DFT results

Calculations on NbRu$_{5}$Al$_{4}$ intermetallic [P4/mmm] (pressure: 3 GPa) with r2SCAN yield a change in volume of -1.283 %. With r2SCAN, we obtain for SnGe$_{11}$Si$_{2}$ [R3m] (pressure: 2 GPa) a change in volume of -2.537 %. With HSE06, we obtain for Ga$_{2}$SiGeO$_{6}$ [P31m] (pressure: 6 GPa) a change in volume of -3.851 %. With r2SCAN+D3(BJ), we obtain for Ga$_{3}$AlSe$_{3}$S [P3m1] (pressure: 4.5 GPa) a change in volume of -9.526 %.